crystal, space group, theory, remark, volume [Å³/atom]
hexagonal Al3 Re1 U2, P63/mmc, rVV10, -, 18.8
tetragonal Co3 Si1, I4/mmm, PET-OMat-S (machine-learned potential), -, 10.6
monoclinic ordered In0.25Al0.625Ga0.125Te0.125Se0.375S0.5, Cm, rVV10, -, 25.8
rhombohedral Cs3 H3 K2 Na1 P3, R3, PBEsol, -, 28.8
monoclinic Ir2 Mn1 Te6, C2/m, PBEsol, -, 23.2
LiOsF6, R-3, vdW-DF-C09, doubtful: it relaxed to a cell whose proportions differ from the given one's by over 8%, 12.1
monoclinic Rb2 S3 Se1 Sr1 Zn2, Cm, r2SCAN, -, 27.3
Cs2CdPbO4, P2/m, r2SCAN, -, 18.2
triclinic Ca1 Mg3 N6 Nb2, P1, MS1, -, 13.2
trigonal Bi2 O6 Pb1, P-31m, optB88-vdW, -, 16.8
AuAlSe2, C2/m, HSE06, -, 23.0
rhombohedral BSe (boron monoselenide), R-3m, LDA, -, 15.6
hexagonal Al3 Ni2 W3, P-62m, r2SCAN, -, 14.4
monoclinic Pb1 S1 Se1 Sn1, Pm, r²SCAN+rVV10, -, 26.6
Sr2PdAu5Ga2, P4mm, r2SCAN, -, 21.9
orthorhombic Al2 In1 Ni5, Cmmm, PBEsol, -, 12.2
tetragonal Al1 Mn1 V4, P4/mmm, PET-OMat-S (machine-learned potential), -, 13.3
tetragonal Ru1 Ta2, P4/mmm, PET-OMAD-S (machine-learned potential), -, 16.2
LaPtPdIn, R3m, PBEsol, -, 21.6
monoclinic ordered LaZnSi0.75Ge0.25, C2, HSE06, -, 22.6
trigonal Co1 Rh5, P-3m1, r2SCAN, -, 13.4
Ta4GaSe4S4, F-43m, HSE06, -, 21.0
monoclinic ordered La2Br2.5Cl0.5, C2/m, r2SCAN, -, 31.8
monoclinic Pb5 Se1 Sn1 Te5, Pm, PET-OMat-S (machine-learned potential), -, 34.4